{"compound": "4H-SiC", "space_group": "P63mc", "system": "Sn on Si's site, 4H polytype, hexagonal (h) Si site, neutral, averaged over directions", "method": "r²SCAN + T-matrix and Boltzmann transport", "remark": "this method missed its lab check; rough, as it's largely extrapolated to long waves", "κ_L at room temperature with 1 × 10²¹ defects/cm³ [W/mK]": 59.8}